Simulation summary

At the r2SCAN level, the La-Pt-Zn-Sn compound La2Pt4Zn3Sn (#115) shows a resistivity times mean free path along worst axis of 42.5 ×10⁻¹⁶ Ω m².

According to r2SCAN, strontium copper silicide (Sr4Cu3Si) (#25) has a resistivity times mean free path along worst axis of 69.8 ×10⁻¹⁶ Ω m² and a spin polarisation of current of -17 %.

According to r2SCAN, the Sr-Mg-Ir-Sn compound Sr2MgIr3Sn4 (#115) has a resistivity times mean free path along worst axis of 34.9 ×10⁻¹⁶ Ω m².

According to r2SCAN, the Tb-Ag-Sn compound TbAgSn (#186) has a resistivity times mean free path along worst axis of 142 ×10⁻¹⁶ Ω m².